PBEsol run on CdGePAs (R3m), (112̄0) face, slab thickness = 4.1 Å finished: ionization potential = 5.4 eV
WC run on Sb2Se2Te, sheet finished: ionization potential = 5.6 eV
r²SCAN+rVV10 run on LaNaO₂ (I4₁/amd), (001) face, slab thickness = 14.2 Å finished: ionization potential = 3.4 eV
LAK run on R-Nb₂O₅, (110) face, slab thickness = 11.0 Å finished: ionization potential = 7.0 eV [lab value: Nb2O5 (phase not stated): ionisation energy = 7.79 eV]